DFT results

r²SCAN+U gives the (10-10) surface of LiLuMo3O8 (P63mc) an ionisation energy of 5.1 eV.
DFT-r2SCAN gives Ni2In2GaSnO8 (Cm) a K0 of 164 GPa.
DFT-r2SCAN predicts that Sc3P2S (P-3m1) has a net spin moment of 0.0 μ_B/atom.
DFT-PBEsol predicts that a Mo4N3H(10-10) slab (P63/mmc) has an E_vac − EF of 4.7 eV.
DFT-r2SCAN gives CeCmO4 (P4/mmm) a max. atomic moment of 5.79 μ_B, a magnetization of 0.00 T and a lowest energy among non-FM spin configurations, referenced to FM of -14 meV per magnetic atom.
DFT-r2SCAN gives a NdCrOSe2(301) slab (C2/m) a specific surface energy of 0.9 J/m2.
r²SCAN+rVV10 predicts that Zr2OS3 (P21/m) has a shear modulus G of 29 GPa and a tensile modulus of 74 GPa.
DFT-r2SCAN gives IrTa3O9 (P6322) a formation enthalpy of -2.4 eV atom⁻¹.
DFT-r2SCAN predicts that InTaCl3 (R-3) has a calculated direct gap Eg^dir of 0.88 eV.
DFT-HSE06 gives CaNiCo2O6 (P63/m) a calculated Eg of 2.9 eV.
DFT-r2SCAN gives CaBeF4 (I41/a) a K0 of 95 GPa.
r²SCAN+rVV10 predicts that In3GeTe4 (R-3m) has a formation enthalpy of -0.3 eV atom⁻¹.
r²SCAN+rVV10 predicts that Ba5Sn6O15 (P-3m1) has a K0 of 79 GPa.
DFT-r2SCAN predicts that an epsilon-Cu3Sn(001) slab (Pmmn) has an E_vac − EF of 4.6 eV.
DFT-r2SCAN gives ScNb2N3 (R-3m) a net spin moment of 0.0 μ_B/atom.
r²SCAN+rVV10 gives ordered BaGe2Te1.5Se3.5 (Cc) a maximum directional lattice thermal conductivity at 300 K from the Boltzmann transport equation with r2SCAN of 0.28 W/(m·K).
DFT-PBEsol gives Pd4CuH4 (I4/m) a net spin moment of 0.0 μ_B/atom.
DFT-HSE06 gives ErOI (P4/nmm) (remark: 4f levels left out) a calculated Eg of 4.3 eV.
DFT-PBEsol gives BaLa5In2 (P4/mmm) a mean atomic volume of 32 Å3/atom.
r²SCAN+rVV10 gives Be4Si3S10 (C222) a formation enthalpy of -0.9 eV atom⁻¹.
DFT-r2SCAN predicts that MnFeNi2B4 (Pmm2) (remark: the magnetic order is undecided) has a net spin moment of 0.0 μ_B/atom.
DFT-r2SCAN gives Mg5Cu12Al12 (I-43m) a transport spin polarization (negative if minority spins dominate) of 0.00 %, a lowest Drude plasma frequency in any crystal direction of 3.88 eV, a highest Drude plasma frequency along any direction of 3.88 eV, a product of bulk resistivity and electron mean free path of 18.5 10⁻¹⁶ Ω m², a ρ0λ along the optimal transport axis of 18.5 10⁻¹⁶ Ω m² and a resistivity–mean free path product along the least favorable axis of 18.5 10⁻¹⁶ Ω m².
DFT-PBEsol gives Li2Si13C13 (P3m1) a net spin moment of 0.0 μ_B/atom.
DFT-r2SCAN gives Tb3Pd4As4 (Immm) a formation enthalpy of -1.1 eV atom⁻¹.
DFT-r2SCAN predicts that Ba6IrSb (R3) has a shear modulus G of 3 GPa and a tensile modulus of 9 GPa.
DFT-r2SCAN gives a Ta2W3Si10(105) slab (I4/mmm) an E_vac − EF of 5.1 eV.
HSE06+D3 gives Pb2Bi2SnTe2Se2S2 (R-3m) a mean atomic volume of 28 Å3/atom.
r²SCAN+rVV10 gives BeInAsTe (R3m) a mean atomic volume of 25 Å3/atom.
PBEsol, with the gap widened to HSE06's predicts that AgScSe2 (P-3m1) (carriers: holes) has a high-frequency dielectric constant with the band gap corrected to the HSE06 value of 10.3 and an ε_static (Eg widened to the HSE06 value) of 29.9.
DFT-r2SCAN predicts that orthorhombic CrVO4 (Cmcm) has a Debye-averaged speed of sound of 4.39 km s⁻¹, a maximum sound velocity over all directions of 8.15 km s⁻¹, a slowest speed of sound in any crystal direction of 3.64 km s⁻¹, a polycrystalline acoustic impedance of 28.0 MRayl and a Cahill minimum thermal conductivity κ_min at 300 K of 1.31 W/(m·K).
DFT-r2SCAN predicts that CoNi3H6 (R3) (treated as non-magnetic) has a mean atomic volume of 6 Å3/atom.
r²SCAN+rVV10 predicts that a ZrTaAsS(10-12) slab (P3m1) has a specific surface energy of 2.0 J/m2.